Task: estimate the vdW-DF2 result for ScRu2CP [Cmcm].
Answer: density of states within about 0.4 eV of the Fermi level 0.435 states/eV per atom

Q: What does LDA give for monoclinic Zr₆C₂NSe₃ [C2/m, no. 12]?
A: The density of states within about 0.4 eV of the Fermi level is 0.400 states/eV per atom.

Task: estimate the r2SCAN result for a neutral vacancy on the Al sublattice (V_Al) in rhombohedral Zr₂AuAl₃ [R3̄m, no. 166] (48-atom host supercell).
Answer: density of states within about 0.4 eV of the Fermi level 0.713 states/eV per atom

Q: What does PBEsol give for tetragonal Sr₂CaInN [P4/mmm, no. 123]?
A: The density of states within about 0.4 eV of the Fermi level is 0.852 states/eV per atom.

Q: What does PBEsol give for trigonal Sc₃UCo₆Ge₂ [P3m1, no. 156]?
A: The density of states within about 0.4 eV of the Fermi level is 1.114 states/eV per atom and the energy of mixing from U2Co3Ge and Sc2Co3Ge in the P63/mmc structure is 30.25 meV/atom.

Q: What does optB88-vdW give for W2MoCrN4 [P-6m2]?
A: The density of states within about 0.4 eV of the Fermi level is 0.562 states/eV per atom.

Q: What does MS0 give for orthorhombic Y₆BiSb₂O₆ [Fmmm, no. 69] (remark: doubtful)?
A: The density of states within about 0.4 eV of the Fermi level is 0.139 states/eV per atom.

Task: estimate the r2SCAN result for a neutral vacancy on the Pt sublattice (V_Pt) (5-fold site) in tetragonal La₂Pt₃InSi₄ [P4̄m2, no. 115] (30-atom host supercell).
Answer: density of states within about 0.4 eV of the Fermi level 0.335 states/eV per atom